Relaxed structures from a DFT study of these cases:
- tricarbonyl(trimethylenemethane)ruthenium adsorbed on a full inhibitor layer of aniline (bound by aniline → C6H6N* + H*; 1.7 per nm²) on bare amorphous HfO2
- the reaction Ru(tmm)(CO)3 → Ru(tmm)(CO)2* + CO (Ru(tmm)(CO)3 = tricarbonyl(trimethylenemethane)ruthenium) at a full inhibitor layer of aniline (bound by aniline → C6H6N* + H*; 1.7 per nm²) on bare amorphous HfO2
- the reaction [C6H6N]* + Ru(tmm)(CO)3 → [C6H6N]Ru(tmm)(CO)2* + CO (Ru(tmm)(CO)3 = tricarbonyl(trimethylenemethane)ruthenium) at a full inhibitor layer of aniline (bound by aniline → C6H6N* + H*; 1.7 per nm²) on bare amorphous HfO2
- tricarbonyl(trimethylenemethane)ruthenium adsorbed on a full inhibitor layer of aniline (bound by aniline → C6H6N* + H*; 1.7 per nm²), less one molecule per cell, on bare amorphous HfO2
- the reaction Ru(tmm)(CO)3 → Ru(tmm)(CO)2* + CO (Ru(tmm)(CO)3 = tricarbonyl(trimethylenemethane)ruthenium) at a full inhibitor layer of aniline (bound by aniline → C6H6N* + H*; 1.7 per nm²), less one molecule per cell, on bare amorphous HfO2
- the reaction [C6H6N]* + Ru(tmm)(CO)3 → [C6H6N]Ru(tmm)(CO)2* + CO (Ru(tmm)(CO)3 = tricarbonyl(trimethylenemethane)ruthenium) at a full inhibitor layer of aniline (bound by aniline → C6H6N* + H*; 1.7 per nm²), less one molecule per cell, on bare amorphous HfO2

They can include metastable forms and reference structures, such as a clean host or a free molecule. Learned potentials proposed many of the starting structures, and made any amorphous part.

A slab (C19H26Hf28N2O62Ru), relaxed in r2SCAN+rVV10 with the first 49 atoms held:
138
Lattice="11.0452 0 0 -0.3012 10.8186 0 0 0 30" pbc="T T F"
H 3.936 6.808 6
O 4.147 7.473 6.655
H 0.503 1.544 7.021
H 2.618 3.776 7.005
O 1.034 0.885 7.479
O 1.971 3.436 7.627
H 6.892 8.544 7.691
O 1.544 9.102 7.87
O 9.528 8.735 8.066
Hf 3.057 7.979 8.209
H 4.377 10.627 8.22
O 2.018 6.307 8.3
O 4.565 9.685 8.312
O 6.901 8.257 8.61
Hf -0.088 9.996 8.559
O 10.165 4.413 8.75
Hf 2.333 1.742 8.914
O 4.261 1.958 8.916
Hf 1.026 4.792 8.981
H 6.879 6.044 8.958
O 9.872 0.572 9.287
O 6.962 5.309 9.578
O 7.571 2.533 9.751
Hf 8.725 8.243 9.782
O 1.72 0.124 9.932
Hf 5.617 9.168 10.042
O 1.548 3.061 10.13
Hf 8.717 4.309 10.109
O 3.958 7.954 10.117
Hf 5.618 2.347 10.356
O 9.403 6.454 10.389
O 10.53 9.066 10.431
O 5.564 0.263 10.567
Hf 8.797 1.012 10.78
O 7.66 9.826 10.836
O 0.983 5.385 10.872
O 5.046 4.194 10.951
O 6.887 7.56 10.973
O 9.74 2.813 11.216
Hf 6.206 5.764 11.69
O 1.466 8.172 11.661
Hf 0.733 10.249 11.7
Hf -0.152 6.857 11.828
Hf 0.517 3.438 11.92
O 7.726 4.499 11.956
O 4.279 2.079 12.061
O 6.846 1.814 12.203
Hf 3.387 7.977 12.179
O 5.192 9.052 12.168
O 9.947 0.183 12.277
O 4.166 6.128 12.334
O 0.994 1.492 12.364
O 10.303 5.044 12.595
O 2.816 10.19 12.556
Hf 5.133 0.293 12.655
Hf 7.376 8.714 12.747
Hf 3.982 3.953 12.753
O 9.399 8.088 12.811
O 2.03 4.12 13.165
O 6.765 6.882 13.423
Hf 7.462 3.12 13.611
O 6.671 10.452 13.57
O 5.752 4.409 13.661
O 0.465 9.921 13.704
O 0.443 6.872 13.921
Hf 10.753 1.042 14.005
O -0.066 3.121 14.194
O 3.076 8.132 14.257
O 8.767 1.672 14.364
O 4.44 0.251 14.558
O 3.784 2.924 14.63
Hf 10.377 5.156 14.576
O 8.378 4.721 14.687
Hf 10.261 8.545 14.757
Hf 2.279 10.073 14.755
O 7.929 8.675 14.914
O 1.548 1.194 15.082
Hf 1.882 3.224 15.097
O 6.32 2.429 15.167
Hf 7.581 6.541 15.216
Hf 7.686 10.797 15.234
O 9.693 10.441 15.402
O 3.512 5.364 15.478
Hf 2.074 6.795 15.497
O 0.952 5.008 15.734
O 9.576 6.788 15.671
Hf 5.114 4.219 15.771
O 1.014 8.657 15.785
Hf 5.052 1.165 16.257
O 6.294 5.733 16.389
O 6.676 0.131 16.669
O 3.121 10.625 16.726
O 4.66 2.888 17.187
H 7.222 8.688 17.446
N 1.728 3.026 17.454
N 2.484 7.071 17.544
H 0.395 0.719 17.57
H 2.816 10.226 17.552
C 10.823 1.586 17.777
H 2.305 2.258 17.789
C 0.338 2.858 17.793
H 2.105 3.887 17.843
H 3.399 6.709 17.797
H -0.039 7.812 17.927
H 9.028 0.443 18.049
C 9.461 1.438 18.021
C 10.589 3.975 18.061
H -0.004 4.96 18.092
H 8.939 8.706 18.125
C 8.654 2.546 18.252
C 9.226 3.814 18.278
C 7.899 8.429 18.252
H 7.59 2.42 18.42
H 5.531 7.321 18.374
H 8.611 4.685 18.475
C 2.025 7.959 18.505
C 0.665 8.308 18.586
C 7.554 7.328 19.099
O 5.354 0.323 19.19
C 6.148 7.138 19.245
H 3.941 8.294 19.422
C 2.893 8.566 19.431
C 0.23 9.271 19.482
H 10.228 9.545 19.5
C 5.76 10.318 19.565
H 5.782 6.4 19.949
Ru 6.968 8.992 20.218
C 8.327 7.188 20.291
H 9.379 7.443 20.274
C 2.441 9.51 20.344
C 1.107 9.893 20.366
C 8.217 10.273 20.906
H 8.023 6.446 21.02
H 3.145 9.954 21.04
H 0.748 10.64 21.062
O 9.251 0.213 21.349
C 6.085 8.704 21.889
O 5.538 8.489 22.869

A slab (C19H26Hf28N2O62Ru), relaxed in r2SCAN+rVV10 with the first 49 atoms held:
138
Lattice="11.0452 0 0 -0.3012 10.8186 0 0 0 30" pbc="T T F"
H 3.936 6.808 6
O 4.147 7.473 6.655
H 0.503 1.544 7.021
H 2.618 3.776 7.005
O 1.034 0.885 7.479
O 1.971 3.436 7.627
H 6.892 8.544 7.691
O 1.544 9.102 7.87
O 9.528 8.735 8.066
Hf 3.057 7.979 8.209
H 4.377 10.627 8.22
O 2.018 6.307 8.3
O 4.565 9.685 8.312
O 6.901 8.257 8.61
Hf -0.088 9.996 8.559
O 10.165 4.413 8.75
Hf 2.333 1.742 8.914
O 4.261 1.958 8.916
Hf 1.026 4.792 8.981
H 6.879 6.044 8.958
O 9.872 0.572 9.287
O 6.962 5.309 9.578
O 7.571 2.533 9.751
Hf 8.725 8.243 9.782
O 1.72 0.124 9.932
Hf 5.617 9.168 10.042
O 1.548 3.061 10.13
Hf 8.717 4.309 10.109
O 3.958 7.954 10.117
Hf 5.618 2.347 10.356
O 9.403 6.454 10.389
O 10.53 9.066 10.431
O 5.564 0.263 10.567
Hf 8.797 1.012 10.78
O 7.66 9.826 10.836
O 0.983 5.385 10.872
O 5.046 4.194 10.951
O 6.887 7.56 10.973
O 9.74 2.813 11.216
Hf 6.206 5.764 11.69
O 1.466 8.172 11.661
Hf 0.733 10.249 11.7
Hf -0.152 6.857 11.828
Hf 0.517 3.438 11.92
O 7.726 4.499 11.956
O 4.279 2.079 12.061
O 6.846 1.814 12.203
Hf 3.387 7.977 12.179
O 5.192 9.052 12.168
O 9.949 0.183 12.278
O 4.167 6.131 12.334
O 0.991 1.493 12.365
O 10.307 5.045 12.603
O 2.817 10.2 12.561
Hf 5.134 0.295 12.659
Hf 7.377 8.715 12.745
Hf 3.981 3.955 12.753
O 9.396 8.087 12.816
O 2.026 4.124 13.159
O 6.757 6.885 13.419
Hf 7.467 3.113 13.614
O 6.679 10.449 13.57
O 5.76 4.407 13.653
O 0.468 9.915 13.709
O 0.441 6.876 13.925
Hf 10.757 1.044 14.008
O -0.058 3.128 14.211
O 3.068 8.136 14.245
O 8.77 1.668 14.373
O 4.46 0.233 14.572
O 3.788 2.903 14.606
Hf 10.386 5.161 14.588
O 8.385 4.714 14.688
Hf 10.26 8.537 14.765
Hf 2.279 10.088 14.756
O 7.929 8.664 14.931
O 1.553 1.203 15.071
Hf 1.899 3.247 15.093
O 6.319 2.432 15.176
Hf 7.572 6.529 15.202
Hf 7.691 10.782 15.24
O 3.491 5.318 15.4
O 9.7 10.438 15.405
Hf 2.101 6.813 15.492
Hf 5.115 4.211 15.748
O 9.566 6.783 15.679
O 0.957 5.027 15.768
O 1.01 8.644 15.812
Hf 5.062 1.146 16.282
O 6.279 5.738 16.384
O 6.701 0.137 16.683
O 3.077 10.661 16.711
O 4.635 2.898 17.164
N 1.732 2.948 17.449
N 2.831 7.18 17.427
H 3.731 6.714 17.508
H 2.777 10.224 17.521
H 0.417 0.638 17.586
H 2.298 2.142 17.702
C 10.842 1.5 17.809
C 0.35 2.777 17.806
H 2.143 3.769 17.885
H 9.057 0.348 18.103
C 9.485 1.345 18.075
C 10.599 3.889 18.08
H -0.002 4.878 18.089
H 0.599 8.492 18.11
C 8.675 2.45 18.311
C 9.24 3.722 18.317
H 7.613 2.32 18.486
H 8.62 4.591 18.506
C 2.658 8.015 18.511
C 1.431 8.658 18.78
O 5.022 0.685 18.885
O 4.585 5.157 19.242
H 4.682 7.799 19.21
C 3.72 8.26 19.407
C 4.754 1.439 19.713
C 4.483 4.224 19.894
C 1.288 9.492 19.882
H 0.332 9.973 20.059
C 3.557 9.074 20.515
C 2.342 9.707 20.766
O 1.333 2.371 21.022
C 2.469 2.505 21.02
Ru 4.375 2.709 21.06
H 4.399 9.232 21.181
H 2.22 10.347 21.63
H 7.084 2.034 21.652
H 6.899 3.859 21.739
C 6.452 2.883 21.882
H 5.375 0.571 22.665
C 4.781 1.453 22.872
C 5.421 2.732 22.862
H 4.942 4.849 22.875
C 4.54 3.851 22.991
H 3.917 1.307 23.509
H 3.669 3.758 23.628

A slab (C19H26Hf28N2O62Ru), relaxed in r2SCAN+rVV10 with the first 49 atoms held:
138
Lattice="11.0452 0 0 -0.3012 10.8186 0 0 0 30" pbc="T T F"
H 3.936 6.808 6
O 4.147 7.473 6.655
H 0.503 1.544 7.021
H 2.618 3.776 7.005
O 1.034 0.885 7.479
O 1.971 3.436 7.627
H 6.892 8.544 7.691
O 1.544 9.102 7.87
O 9.528 8.735 8.066
Hf 3.057 7.979 8.209
H 4.377 10.627 8.22
O 2.018 6.307 8.3
O 4.565 9.685 8.312
O 6.901 8.257 8.61
Hf -0.088 9.996 8.559
O 10.165 4.413 8.75
Hf 2.333 1.742 8.914
O 4.261 1.958 8.916
Hf 1.026 4.792 8.981
H 6.879 6.044 8.958
O 9.872 0.572 9.287
O 6.962 5.309 9.578
O 7.571 2.533 9.751
Hf 8.725 8.243 9.782
O 1.72 0.124 9.932
Hf 5.617 9.168 10.042
O 1.548 3.061 10.13
Hf 8.717 4.309 10.109
O 3.958 7.954 10.117
Hf 5.618 2.347 10.356
O 9.403 6.454 10.389
O 10.53 9.066 10.431
O 5.564 0.263 10.567
Hf 8.797 1.012 10.78
O 7.66 9.826 10.836
O 0.983 5.385 10.872
O 5.046 4.194 10.951
O 6.887 7.56 10.973
O 9.74 2.813 11.216
Hf 6.206 5.764 11.69
O 1.466 8.172 11.661
Hf 0.733 10.249 11.7
Hf -0.152 6.857 11.828
Hf 0.517 3.438 11.92
O 7.726 4.499 11.956
O 4.279 2.079 12.061
O 6.846 1.814 12.203
Hf 3.387 7.977 12.179
O 5.192 9.052 12.168
O 9.948 0.185 12.278
O 4.167 6.13 12.336
O 0.992 1.494 12.365
O 10.305 5.044 12.6
O 2.813 10.192 12.555
Hf 5.138 0.295 12.652
Hf 7.375 8.716 12.748
Hf 3.985 3.951 12.756
O 9.396 8.09 12.811
O 2.033 4.118 13.163
O 6.762 6.883 13.421
Hf 7.47 3.119 13.609
O 6.675 10.455 13.572
O 5.755 4.409 13.66
O 0.466 9.918 13.708
O 0.441 6.876 13.922
Hf 10.758 1.046 14.009
O -0.059 3.127 14.207
O 3.07 8.134 14.256
O 8.77 1.672 14.367
O 4.447 0.232 14.55
O 3.793 2.896 14.625
Hf 10.379 5.16 14.584
O 8.378 4.718 14.691
Hf 10.251 8.54 14.757
Hf 2.28 10.083 14.751
O 7.924 8.673 14.918
O 1.554 1.201 15.078
Hf 1.896 3.248 15.099
O 6.325 2.433 15.163
Hf 7.573 6.535 15.211
Hf 7.684 10.798 15.242
O 3.48 5.31 15.445
O 9.693 10.44 15.404
Hf 2.083 6.812 15.505
O 9.566 6.786 15.663
Hf 5.114 4.212 15.763
O 0.951 5.027 15.753
O 1.006 8.647 15.802
Hf 5.048 1.168 16.241
O 6.273 5.741 16.385
O 6.668 0.142 16.675
O 3.11 10.651 16.719
O 4.664 2.887 17.186
H 0.334 0.717 17.506
N 1.728 2.98 17.455
N 2.674 7.089 17.504
H 7.601 8.734 17.506
H 2.793 10.25 17.542
C 10.782 1.592 17.739
H 2.271 2.168 17.736
H 3.435 6.441 17.686
C 0.334 2.847 17.788
H 2.147 3.795 17.895
H 0.865 9.045 17.856
H 8.953 0.495 17.977
C 9.415 1.476 17.965
C 10.615 3.978 18.077
H 0.044 4.952 18.13
C 8.638 2.6 18.216
H 9.315 8.968 18.165
C 9.246 3.85 18.278
C 8.313 8.577 18.31
H 7.57 2.501 18.372
H 8.654 4.733 18.491
H 6.068 7.171 18.574
C 2.44 7.823 18.655
C 1.469 8.844 18.73
C 8.133 7.451 19.175
O 5.025 10.724 19.311
C 6.77 7.082 19.395
C 5.912 10.098 19.677
H 3.922 6.77 19.81
C 3.18 7.563 19.827
C 1.282 9.569 19.903
H 0.528 10.351 19.923
H 6.552 6.317 20.131
H 9.983 7.827 20.248
C 8.974 7.439 20.329
Ru 7.385 9.038 20.295
C 8.524 10.478 20.834
C 2.977 8.285 20.991
C 2.029 9.304 21.044
H 8.808 6.683 21.087
O 9.542 0.488 21.166
H 3.565 8.047 21.871
C 6.651 8.699 22.024
H 1.873 9.869 21.953
O 6.208 8.446 23.048

A slab (C12H20Hf28N2O59), relaxed in r2SCAN+rVV10 with the first 49 atoms held:
121
Lattice="11.0452 0 0 -0.3012 10.8186 0 0 0 27.5" pbc="T T F"
H 3.936 6.808 6
O 4.147 7.473 6.655
H 0.503 1.544 7.021
H 2.618 3.776 7.005
O 1.034 0.885 7.479
O 1.971 3.436 7.627
H 6.892 8.544 7.691
O 1.544 9.102 7.869
O 9.528 8.735 8.066
Hf 3.057 7.979 8.209
H 4.377 10.627 8.22
O 2.018 6.307 8.3
O 4.565 9.685 8.312
O 6.901 8.257 8.61
Hf -0.088 9.996 8.559
O 10.165 4.413 8.75
Hf 2.333 1.742 8.914
O 4.261 1.958 8.916
Hf 1.026 4.792 8.981
H 6.879 6.044 8.958
O 9.872 0.572 9.287
O 6.962 5.309 9.578
O 7.571 2.533 9.751
Hf 8.725 8.243 9.782
O 1.72 0.124 9.932
Hf 5.617 9.168 10.042
O 1.548 3.061 10.13
Hf 8.717 4.309 10.109
O 3.958 7.954 10.117
Hf 5.618 2.347 10.356
O 9.403 6.454 10.389
O 10.53 9.066 10.431
O 5.564 0.263 10.567
Hf 8.797 1.012 10.78
O 7.66 9.826 10.836
O 0.983 5.385 10.872
O 5.046 4.194 10.951
O 6.887 7.56 10.973
O 9.74 2.813 11.215
Hf 6.206 5.764 11.69
O 1.466 8.172 11.661
Hf 0.733 10.249 11.7
Hf -0.152 6.857 11.828
Hf 0.517 3.438 11.92
O 7.726 4.499 11.956
O 4.279 2.079 12.061
O 6.846 1.814 12.203
Hf 3.387 7.977 12.179
O 5.192 9.052 12.168
O 9.947 0.182 12.278
O 4.169 6.13 12.334
O 0.986 1.493 12.363
Hf 5.138 0.293 12.649
O 10.309 5.043 12.605
O 2.81 10.196 12.551
Hf 7.38 8.719 12.749
Hf 3.992 3.95 12.762
O 9.395 8.088 12.822
O 2.037 4.107 13.158
O 6.762 6.886 13.418
Hf 7.479 3.118 13.607
O 6.68 10.452 13.58
O 5.763 4.409 13.656
O 0.466 9.912 13.712
O 0.439 6.877 13.923
Hf 10.753 1.044 14.009
O -0.059 3.128 14.214
O 3.068 8.133 14.242
O 8.765 1.664 14.377
O 4.453 0.208 14.545
O 3.804 2.867 14.632
Hf 10.383 5.16 14.591
O 8.38 4.72 14.692
Hf 10.262 8.538 14.772
Hf 2.276 10.09 14.756
O 7.918 8.666 14.943
O 1.554 1.201 15.062
Hf 1.904 3.249 15.094
O 6.333 2.451 15.165
Hf 7.569 6.538 15.206
Hf 7.677 10.787 15.261
O 3.476 5.279 15.371
O 9.69 10.435 15.401
Hf 2.103 6.808 15.485
O 9.563 6.786 15.681
Hf 5.121 4.213 15.758
O 0.955 5.03 15.763
O 1.018 8.637 15.82
Hf 5.038 1.186 16.219
O 6.26 5.76 16.384
O 6.65 0.159 16.687
O 3.082 10.717 16.712
O 4.668 2.898 17.185
N 1.747 2.963 17.442
H 3.795 6.691 17.439
N 2.888 7.151 17.399
H 2.748 10.314 17.527
H 0.455 0.642 17.555
H 2.316 2.164 17.713
C 10.867 1.495 17.769
C 0.361 2.777 17.779
H 2.143 3.787 17.887
H 9.096 0.321 18.039
C 9.507 1.325 18.009
C 10.592 3.88 18.043
H -0.021 4.873 18.068
C 8.68 2.419 18.233
H 0.709 8.448 18.248
C 9.231 3.696 18.252
H 7.619 2.275 18.394
H 8.599 4.556 18.441
C 2.827 8.103 18.401
H 4.932 8.018 18.835
C 1.62 8.737 18.753
C 3.99 8.494 19.091
C 1.6 9.737 19.72
H 0.656 10.213 19.965
C 3.957 9.489 20.055
C 2.764 10.132 20.373
H 4.875 9.773 20.557
H 3.04 0.092 21.124

A slab (C12H20Hf28N2O59), relaxed in r2SCAN+rVV10 with the first 49 atoms held:
121
Lattice="11.0452 0 0 -0.3012 10.8186 0 0 0 27.5" pbc="T T F"
H 3.936 6.808 6
O 4.147 7.473 6.655
H 0.503 1.544 7.021
H 2.618 3.776 7.005
O 1.034 0.885 7.479
O 1.971 3.436 7.627
H 6.892 8.544 7.691
O 1.544 9.102 7.869
O 9.528 8.735 8.066
Hf 3.057 7.979 8.209
H 4.377 10.627 8.22
O 2.018 6.307 8.3
O 4.565 9.685 8.312
O 6.901 8.257 8.61
Hf -0.088 9.996 8.559
O 10.165 4.413 8.75
Hf 2.333 1.742 8.914
O 4.261 1.958 8.916
Hf 1.026 4.792 8.981
H 6.879 6.044 8.958
O 9.872 0.572 9.287
O 6.962 5.309 9.578
O 7.571 2.533 9.751
Hf 8.725 8.243 9.782
O 1.72 0.124 9.932
Hf 5.617 9.168 10.042
O 1.548 3.061 10.13
Hf 8.717 4.309 10.109
O 3.958 7.954 10.117
Hf 5.618 2.347 10.356
O 9.403 6.454 10.389
O 10.53 9.066 10.431
O 5.564 0.263 10.567
Hf 8.797 1.012 10.78
O 7.66 9.826 10.836
O 0.983 5.385 10.872
O 5.046 4.194 10.951
O 6.887 7.56 10.973
O 9.74 2.813 11.215
Hf 6.206 5.764 11.69
O 1.466 8.172 11.661
Hf 0.733 10.249 11.7
Hf -0.152 6.857 11.828
Hf 0.517 3.438 11.92
O 7.726 4.499 11.956
O 4.279 2.079 12.061
O 6.846 1.814 12.203
Hf 3.387 7.977 12.179
O 5.192 9.052 12.168
O 9.941 0.181 12.28
O 4.168 6.129 12.332
O 0.981 1.491 12.36
O 2.808 10.198 12.549
Hf 5.138 0.292 12.649
O 10.31 5.044 12.606
Hf 7.38 8.718 12.749
Hf 3.994 3.95 12.765
O 9.395 8.087 12.826
O 2.039 4.099 13.159
O 6.762 6.888 13.418
Hf 7.482 3.119 13.607
O 6.68 10.451 13.581
O 5.767 4.411 13.654
O 0.465 9.911 13.712
O 0.442 6.875 13.925
Hf 10.748 1.042 14.009
O -0.062 3.128 14.213
O 3.069 8.135 14.239
O 8.761 1.661 14.382
O 4.456 0.204 14.545
O 3.807 2.86 14.639
Hf 10.387 5.162 14.593
O 8.383 4.722 14.692
Hf 10.267 8.537 14.776
Hf 2.276 10.091 14.756
O 7.917 8.665 14.947
O 1.547 1.201 15.056
Hf 1.903 3.243 15.094
O 6.335 2.464 15.165
Hf 7.572 6.541 15.205
O 3.486 5.285 15.344
Hf 7.675 10.783 15.263
O 9.69 10.433 15.404
Hf 2.114 6.805 15.481
O 9.567 6.786 15.683
Hf 5.126 4.223 15.757
O 0.964 5.025 15.765
O 1.024 8.636 15.821
Hf 5.034 1.202 16.212
O 6.259 5.772 16.385
O 6.644 0.168 16.682
O 3.066 10.749 16.705
O 4.67 2.913 17.184
N 1.752 2.933 17.442
H 3.853 6.723 17.393
N 2.931 7.156 17.381
H 2.737 10.359 17.527
H 0.426 0.629 17.558
H 2.307 2.12 17.699
C 10.851 1.492 17.775
C 0.365 2.765 17.787
H 2.164 3.743 17.898
C 9.491 1.341 18.025
H 9.062 0.344 18.057
C 10.613 3.879 18.055
H 0.015 4.865 18.079
C 8.681 2.446 18.254
C 9.251 3.715 18.273
H 0.739 8.354 18.308
H 7.62 2.318 18.424
C 2.876 8.13 18.36
H 8.633 4.584 18.468
H 5.002 8.17 18.684
C 1.657 8.713 18.754
C 4.051 8.604 18.975
C 1.631 9.75 19.679
C 4.014 9.638 19.897
H 0.676 10.183 19.96
C 2.805 10.235 20.25
H 4.941 9.99 20.336
H 3.078 0.224 20.97

A slab (C19H26Hf28N2O62Ru), relaxed in r2SCAN+rVV10 with the first 49 atoms held:
138
Lattice="11.0452 0 0 -0.3012 10.8186 0 0 0 30" pbc="T T F"
H 3.936 6.808 6
O 4.147 7.473 6.655
H 0.503 1.544 7.021
H 2.618 3.776 7.005
O 1.034 0.885 7.479
O 1.971 3.436 7.627
H 6.892 8.544 7.691
O 1.544 9.102 7.87
O 9.528 8.735 8.066
Hf 3.057 7.979 8.209
H 4.377 10.627 8.22
O 2.018 6.307 8.3
O 4.565 9.685 8.312
O 6.901 8.257 8.61
Hf -0.088 9.996 8.559
O 10.165 4.413 8.75
Hf 2.333 1.742 8.914
O 4.261 1.958 8.916
Hf 1.026 4.792 8.981
H 6.879 6.044 8.958
O 9.872 0.572 9.287
O 6.962 5.309 9.578
O 7.571 2.533 9.751
Hf 8.725 8.243 9.782
O 1.72 0.124 9.932
Hf 5.617 9.168 10.042
O 1.548 3.061 10.13
Hf 8.717 4.309 10.109
O 3.958 7.954 10.117
Hf 5.618 2.347 10.356
O 9.403 6.454 10.389
O 10.53 9.066 10.431
O 5.564 0.263 10.567
Hf 8.797 1.012 10.78
O 7.66 9.826 10.836
O 0.983 5.385 10.872
O 5.046 4.194 10.951
O 6.887 7.56 10.973
O 9.74 2.813 11.216
Hf 6.206 5.764 11.69
O 1.466 8.172 11.661
Hf 0.733 10.249 11.7
Hf -0.152 6.857 11.828
Hf 0.517 3.438 11.92
O 7.726 4.499 11.956
O 4.279 2.079 12.061
O 6.846 1.814 12.203
Hf 3.387 7.977 12.179
O 5.192 9.052 12.168
O 9.931 0.176 12.283
O 4.168 6.132 12.327
O 0.987 1.483 12.352
O 10.311 5.048 12.605
O 2.817 10.206 12.56
Hf 5.128 0.292 12.661
Hf 7.383 8.711 12.744
Hf 3.98 3.957 12.753
O 9.401 8.088 12.802
O 2.032 4.108 13.154
O 6.764 6.888 13.429
Hf 7.457 3.125 13.613
O 6.676 10.441 13.58
O 5.757 4.409 13.653
O 0.457 9.914 13.701
O 0.436 6.878 13.93
Hf 10.746 1.041 13.988
O -0.067 3.114 14.173
O 3.056 8.15 14.243
O 8.754 1.667 14.383
O 4.465 0.249 14.581
O 3.783 2.914 14.622
Hf 10.387 5.152 14.591
O 8.383 4.726 14.655
Hf 10.259 8.543 14.759
Hf 2.279 10.076 14.751
O 7.985 8.68 14.918
O 1.531 1.18 15.06
Hf 1.882 3.206 15.087
O 6.319 2.467 15.205
Hf 7.585 6.529 15.218
Hf 7.706 10.776 15.234
O 3.558 5.423 15.379
O 9.707 10.469 15.429
Hf 2.073 6.805 15.492
O 0.992 4.993 15.714
O 9.573 6.782 15.663
Hf 5.11 4.257 15.757
O 1.013 8.663 15.798
O 5.404 8.331 16.145
Hf 5.03 1.225 16.277
O 6.374 5.652 16.427
O 6.727 0.215 16.697
O 3.087 10.661 16.712
H 10.349 1.998 16.828
O 4.566 2.946 17.16
C 5.024 8.342 17.215
H 8.267 3.258 17.277
N 1.758 2.787 17.427
C 10.376 2.907 17.423
H 1.75 1.769 17.477
N 2.583 7.02 17.504
H 2.74 10.305 17.541
C 9.207 3.611 17.687
H 3.36 6.392 17.685
H 2.603 3.11 17.9
C 0.545 3.372 17.921
H 0.502 8.668 17.949
H 9.187 10.666 18.176
H 7.695 8.687 18.275
C 9.245 4.759 18.473
C 0.585 4.498 18.731
H 8.328 5.299 18.677
C 2.208 7.601 18.706
C 1.09 8.446 18.829
Ru 6.739 0.386 18.878
C 10.455 5.186 19.009
C 8.986 0.225 19.064
H 1.532 4.864 19.111
C 6.6 2.238 19.186
C 7.244 9.098 19.175
C 4.929 0.114 19.295
H 9.443 1.088 19.532
O 6.535 3.323 19.562
H 10.5 6.074 19.629
H 6.575 8.442 19.717
O 3.55 10.817 19.692
H 3.82 6.684 19.799
C 2.946 7.327 19.873
C 7.928 10.137 19.862
C 0.731 8.968 20.065
H -0.143 9.608 20.129
C 7.142 10.784 20.884
C 2.574 7.85 21.101
C 1.461 8.677 21.211
H 7.868 0.82 21.396
H 6.463 10.177 21.471
H 3.163 7.611 21.98
H 1.172 9.089 22.17

A slab (C18H26Hf28N2O61Ru), relaxed in r2SCAN+rVV10 with the first 49 atoms held:
136
Lattice="11.0452 0 0 -0.3012 10.8186 0 0 0 30" pbc="T T F"
H 3.936 6.808 6
O 4.147 7.473 6.655
H 0.503 1.544 7.021
H 2.618 3.776 7.005
O 1.034 0.885 7.479
O 1.971 3.436 7.627
H 6.892 8.544 7.691
O 1.544 9.102 7.87
O 9.528 8.735 8.066
Hf 3.057 7.979 8.209
H 4.377 10.627 8.22
O 2.018 6.307 8.3
O 4.565 9.685 8.312
O 6.901 8.257 8.61
Hf -0.088 9.996 8.559
O 10.165 4.413 8.75
Hf 2.333 1.742 8.914
O 4.261 1.958 8.916
Hf 1.026 4.792 8.981
H 6.879 6.044 8.958
O 9.872 0.572 9.287
O 6.962 5.309 9.578
O 7.571 2.533 9.751
Hf 8.725 8.243 9.782
O 1.72 0.124 9.932
Hf 5.617 9.168 10.042
O 1.548 3.061 10.13
Hf 8.717 4.309 10.109
O 3.958 7.954 10.117
Hf 5.618 2.347 10.356
O 9.403 6.454 10.389
O 10.53 9.066 10.431
O 5.564 0.263 10.567
Hf 8.797 1.012 10.78
O 7.66 9.826 10.836
O 0.983 5.385 10.872
O 5.046 4.194 10.951
O 6.887 7.56 10.973
O 9.74 2.813 11.216
Hf 6.206 5.764 11.69
O 1.466 8.172 11.661
Hf 0.733 10.249 11.7
Hf -0.152 6.857 11.828
Hf 0.517 3.438 11.92
O 7.726 4.499 11.956
O 4.279 2.079 12.061
O 6.846 1.814 12.203
Hf 3.387 7.977 12.179
O 5.192 9.052 12.168
O 9.931 0.177 12.284
O 4.169 6.13 12.325
O 0.981 1.483 12.352
O 10.313 5.047 12.61
O 2.815 10.205 12.553
Hf 5.129 0.292 12.656
Hf 7.382 8.711 12.74
Hf 3.991 3.954 12.766
O 9.397 8.088 12.82
O 2.041 4.083 13.154
O 6.764 6.887 13.421
Hf 7.472 3.123 13.611
O 5.77 4.406 13.649
O 6.684 10.446 13.567
O 0.462 9.914 13.705
O 0.446 6.876 13.924
Hf 10.748 1.043 13.994
O -0.064 3.12 14.185
O 3.078 8.151 14.238
O 8.757 1.661 14.387
O 4.47 0.231 14.569
Hf 10.396 5.159 14.598
O 3.803 2.866 14.653
O 8.384 4.724 14.678
Hf 2.283 10.08 14.749
Hf 10.276 8.539 14.772
O 7.932 8.669 14.941
O 1.532 1.188 15.056
Hf 1.894 3.218 15.093
O 6.335 2.484 15.208
Hf 7.589 6.54 15.206
Hf 7.692 10.771 15.232
O 3.534 5.351 15.268
O 9.695 10.452 15.422
Hf 2.122 6.803 15.481
Hf 5.129 4.265 15.745
O 0.995 5.008 15.732
O 9.58 6.789 15.668
O 1.024 8.646 15.802
Hf 5 1.248 16.258
O 6.281 5.782 16.392
O 6.674 0.197 16.66
O 3.052 10.696 16.694
H 10.486 1.803 16.943
O 4.622 2.982 17.177
H 8.329 2.971 17.311
N 1.84 2.802 17.441
N 2.846 7.095 17.411
H 1.885 1.787 17.51
C 10.456 2.754 17.469
H 3.738 6.617 17.499
H 2.726 10.307 17.516
C 9.248 3.408 17.687
H 2.665 3.176 17.909
C 0.596 3.333 17.917
H 7.096 8.451 17.991
H 0.671 8.555 17.998
H 8.935 10.148 18.113
C 9.22 4.613 18.382
C 0.572 4.516 18.644
H 8.275 5.114 18.553
C 2.495 7.618 18.646
Ru 6.586 0.238 18.832
C 1.318 8.364 18.844
C 10.404 5.15 18.877
C 6.721 8.833 18.936
H 1.498 4.971 18.978
C 8.474 10.515 19.029
C 4.756 0.251 19.229
C 6.684 2.071 19.258
H 10.395 6.082 19.43
H 5.943 8.254 19.415
O 3.67 0.308 19.622
H 9.352 0.425 19.585
H 4.199 6.77 19.65
O 6.715 3.138 19.686
C 7.557 9.672 19.724
C 3.304 7.374 19.773
C 0.984 8.839 20.106
H 0.067 9.406 20.225
C 6.864 10.345 20.797
C 2.961 7.856 21.026
C 1.797 8.596 21.207
H 6.081 9.807 21.318
H 7.712 0.248 21.392
H 3.605 7.641 21.871
H 1.529 8.973 22.185
